First-principles data

When the Ruddlesden–Popper (RP) compound Sr3Ti2O7 ((001) film clamped to the lattice of SrVO3, space group Ccce, the ideal Ruddlesden-Popper cell's axes a ≤ b) is calculated with PBEsol on r2SCAN+rVV10 geometries (remark: not checked against measurements), the mean Born dynamical charge of oxygen in the a direction is -3.13 e, the ⟨Z*bb⟩ of O is -3.13 e and the average Born effective charge of O along the c axis is -2.75 e.
We ran LAK on r2SCAN geometries on a Zn atom (bonded to 4 O; 3.72 Å from the defect) at an O vacancy (charge 0; the missing O was bonded to 3 In and 1 Zn; nearest metals Zn at 1.7 Å, In at 1.8 Å, In at 2.2 Å, In at 2.6 Å and Zn at 3.5 Å) in amorphous In-Ga-Zn oxide (In:Ga:Zn = 2:1:1) (remark: such values missed their lab check; a learned potential made the glass) and found that its C_Q(⁶⁷Zn) is -6.5 MHz.
We ran LDA on layered hexagonal (held flat) AlN with B on 8.33% of the cation sites (clamped to the wurtzite phase's (0001) plane at -2% biaxial strain, one quasi-random Al44B4N48 cell) (remark: not checked against measurements) and found that its ΔE vs. wurtzite film is 521.4 meV per formula unit.
When the etch step (*O)SiF3 + FNO(g) → *ONO + SiF4(g) (FNO breaking the last Si-O back bond; once the site has reacted with 2 HF) on amorphous SiO2 with a surface OH density of 4.1 nm⁻² (at the Si that starts bonded to F at 1.56, F at 1.57, F at 1.57 and O at 1.60 Å, whose 1.60 Å bond breaks, 1.45 nm² cell) is calculated with r2SCAN+rVV10 (remark: one patch of a glass that a learned potential made; one site of one small amorphous model; the surface is metastable, as it has a lower form), the newly formed O–N bond distance in the product state is 1.52 Å.